crystal  symmetry  case  functional  remark  result
CsH<sub>3</sub>Mo  Pm-3m, no. 221  -  GGA-PBE  doubtful  density of states within about 0.2 eV of the Fermi level 0.332 states/eV per atom; spin polarisation near the Fermi level -25.26 %
B<sub>4</sub>Fe<sub>3</sub>Os  Pm, no. 6  +1% (001) biaxial strain  GGA-PBE  -  net magnetic moment 0.56 μB/atom